Calculated properties

When Cl replacing Co at the coincidence heterointerface of CoAl(110) and the Si-terminated (111) face of 3C-SiC (areal solute density 1/0.90 nm⁻², commensurate 8:11 surface cells, θ = 12.4°, ε(SiC) = 3.1%, -3.3%) is calculated with DFT (r2SCAN) (remark: not checked against measurements; an idealized interface, with no sites tried inside the SiC; may not be fully relaxed; the host has moments that may be an artifact; the interface was relaxed in a higher electronic state; includes a transfer of charge that parted faces wouldn't have), the E_seg^surf for solute left on SiC after separation (reference: substitutional site in bulk CoAl, negative if bound) is -7.12 eV.